First-principles data

| Formula | Case | Theory | Remark | Classical capture barrier from the configuration-coordinate curves (hole capture at charge -4) [eV] | Marcus capture barrier (hole capture at charge -4) [eV] |
|---|---|---|---|---|---|
| monoclinic ZrO$_{2}$ | C interstitial (C$_{i}$), total magnetization (μB): 1 for q = -3, 0 for q = -4, metastable minimum for q = -3 | r²SCAN | one charge is never the lowest (negative U); the same atoms are lower as another defect; the host also self-traps holes; such barriers missed their lab check, and real ones can be far lower | 1.13 | 0.49 |